a-In-Zn-O (cation ratio In:Zn = 5:1), Zn atom (bonded to 3 O; to 4 O without the defect; 1.93 Å from the defect) at an O vacancy with one H 2.8 Å away (charge -1; as H on metal; the missing O was bonded to 2 In and 1 Zn; the metals nearest to the vacant site are In at 1.8 Å, Zn at 1.9 Å, In at 2.5 Å, Zn at 2.7 Å and In at 3.6 Å) by LAK on r2SCAN geometries (remark: such values missed their lab check; a learned potential made the glass; it may ionize in a larger cell; metals trap two of the electrons, and in HSE06 such forms are almost never as stable as charge +1) → ⁶⁷Zn C_Q 9.0 MHz
tetragonal SrTiO3 [I4/mcm], vacancy of O next to interstitial H, charge +1, Cs but nearly C2v symmetry, local vibrational mode: the 2nd highest of 3, a bend or wag of H across its bonds to Ti and Ti by PBEsol at r2SCAN's lattice (remark: the perfect host has unstable modes in r2SCAN; the H fills the vacancy; may lie within the host's longitudinal optical band) → harmonic mode frequency ω (70-site supercell, Brillouin zone sampled at one point) 810 cm-1
HfO2 (polar orthorhombic, No. 29) doped with Sc and P on 3.12% and 3.12% of the cation sites respectively, stress-free boundary conditions, one quasirandom Hf30ScPO64 simulation cell, whole-cell polarization switching that swaps polar and spacer layers by r2SCAN+rVV10 (remark: another path to the same state is lower) → transition-state volume per cation 35.53 Å3, calculated band-gap energy (at the transition state) 4.91 eV
the reaction Al(N(CH3)2)3* → Al(N(CH3)2)2* + N(CH3)2* on Al/Sc-terminated Al3Sc(111) precovered with 2.5 (Cp) per nm², 2.03 nm² cell by RPBE//rev-vdW-DF2 (remark: the surface itself rearranges; the reactant is unbound in this method, so this means little) → energy barrier for the surface reaction from the adsorbed initial state 0.64 eV
inward diffusion of H at the ferromagnetic Co(0001) surface, 10.5 hydrogen adatoms per square nanometer (5 per cell), all left on the surface but the most weakly bound, which moves from its best surface site to its best buried site no deeper than 2.15 Å by r2SCAN+rVV10 on rescaled rev-vdW-DF2 geometries (remark: not checked against measurements) → overall activation barrier Ea (not ZPE-corrected) 0.85 eV
gas-phase reaction Mo(N(CH3)2)4 + cyclo[NHSiH2NHSiH2] → Mo(cyclo[NSiH2NHSiH2])(N(CH3)2)3 + HN(CH3)2, second reactant: a molecular model of a silazane ring of two Si; surface modeled: silicon nitride by r2SCAN-D4//ωB97X-D3(BJ) (remark: not checked against measurements; a structure keeps a stray imaginary mode) → 298 K reaction enthalpy 0.9 kJ mol⁻¹
anatase TiO2, Zn on the Ti site, spin-polarized, total moment 2 μB at charge state +2 and 1 μB at charge state +1 by DD-r2SCAN (remark: the same atoms are lower as another defect; the host also self-traps holes; such values missed their lab check) → vertical photoionization energy for hole emission from charge state +2 2.25 eV
amorphous Al2O3 between W(110) electrodes with 6.2 more O per nm², O atom (bonded to 3 Al at 1.73 to 1.82 Å; 2.8 Å from the defect's centre; 3.3 Å into the amorphous Al2O3 from the electrode's outer plane) at N on O's site (1.2 Å outside the electrode's outer plane) in a stack by r2SCAN ΔSCF (remark: atoms' shifts narrowly missed their lab check; one small model of the interface; the stack has a lower, rebuilt form; the shift's zero is unsure by a few tenths of an eV) → O 1s binding energy minus its average over sites 3 to 5.5 Å from the metal in amorphous Al2O3 without the defect -0.24 eV